Simulation summary

At the r2SCAN+rVV10 level, cubic CeSb (cerium antimonide) (Fm-3m) shows a second-order elastic constant C11 of 139 GPa, a second-order elastic constant C12 of 9.1 GPa and a second-order elastic constant C44 of 21.7 GPa. At the r2SCAN+rVV10 level, cubic perovskite CsHgCl3 shows a DOS at the Fermi level (SOC included) of 0.04 per eV per atom. At the r2SCAN+rVV10 level, C14H10O4N2 (P-1) shows a linear pressure coefficient of Eg of -28.9 meV/GPa, a calculated dE_g/d ln V of 0.42 eV, a calculated volume deformation potential of the minimum direct band gap of 0.06 eV and an incompressibility K of 14.5 GPa. According to r2SCAN+rVV10, monoclinic Rb3CeBi2Te6 (C2/m) has a main component Vzz of the EFG tensor at Bi of -3.61 ×10²¹ V/m², an EFG asymmetry (Bi) of 0.01, an absolute value of the nuclear quadrupole coupling constant of bismuth of 36.8 MHz and a highest NQR transition frequency for Bi of 6.13 MHz. According to r2SCAN+rVV10 shifted to the HSE06 gap, BaAgInSe3 (P21/m) has a calculated absorption onset relative to the band gap of 0.38 eV, a threshold energy for direct absorption of 10 per micrometer of 2.64 eV, a direct optical absorption coefficient α at λ = 589 nm of 2.0 per μm and a maximum theoretical PV efficiency for a 0.5-micrometer-thick absorber (direct absorption only) of 22.1 %. According to r2SCAN, Ba2Zn3In4Al (P-4m2) has a second-order elastic constant C11 of 78.9 GPa, a second-order elastic constant C13 of 35.6 GPa, a second-order elastic constant C33 of 76.2 GPa, a second-order elastic constant C44 of 22.2 GPa and a second-order elastic constant C66 of 28.2 GPa. At the r2SCAN level, orthorhombic Ta14NbAl (Cmmm) shows a worst-axis resistivity scaling figure of merit ρ0 × λ of 14.6 ×10⁻¹⁶ Ω m². At the r2SCAN level, tetragonal CaCoGa (P4/nmm) shows an avg. spin mag. moment per Co (own + induced) of 1.17 Bohr magnetons. At the r2SCAN+rVV10 level, monoclinic C9H13ClO4 (P21) shows an average QTAIM atomic volume of C of 8.1 Å3, an average QTAIM atomic volume of H of 5.7 Å3, an average QTAIM atomic volume of O of 16.1 Å3 and an average QTAIM atomic volume of Cl of 31.6 Å3. According to r2SCAN+U, LaCuFeO4(O2) (P1) has a calculated volume deformation potential of the minimum direct band gap of 1.82 eV, a volume scaling exponent of the magnetic moment of 0.13 and an incompressibility K of 66.7 GPa. According to r2SCAN, hexagonal BaRh2In9 (P6/mmm) has a per-atom electron population of the occupied In(5p) states of 2.1 and an occupied In 5p band center relative to the Fermi level of -3.43 eV. At the r2SCAN+rVV10 shifted to the HSE06 gap level, rhombohedral Rb2SmInI6 (R3) shows a n⊥c (λ = 589 nm) of 2.15 and a nc(589 nm) of 2.10. According to r2SCAN+rVV10, monoclinic YSnBr5 (P21/m) has a mean net atomic charge of Y from Bader analysis of 2.08 e, a mean net atomic charge of Sn from Bader analysis of 1.19 e and a mean net atomic charge of Br from Bader analysis of -0.65 e. According to r2SCAN+U, TlUF5 (P21/c) has an average QTAIM atomic volume of Tl of 29.4 Å3, an average QTAIM atomic volume of U of 15.3 Å3 and an average QTAIM atomic volume of F of 14.0 Å3. At the r2SCAN + spin-orbit coupling level, tetragonal Ag2GaAlO4 (I-4) shows a SOC-corrected r2SCAN band gap of 0.80 eV. According to r2SCAN, FePt8Ga2 (C2/m) has a spontaneous magnetization of 0.29 T and a spin polarization at the Fermi level of -16 %.